Calculated properties

Q: What does optB88-vdW//r2SCAN+rVV10 give for tetrakis(dimethylamido)hafnium adsorbed on a full inhibitor layer of 1-hexyne (bound by BuCCH + OH* → C6H9* + H2O; 5.0 per nm²) on amorphous HfO₂ with 6.7 OH/nm² (in-plane cell area 1.19 nm²) (remark: not checked against measurements; one patch of a glass that a learned potential made)?
A: The molecular E_ads, negative for exothermic adsorption is -1.07 eV.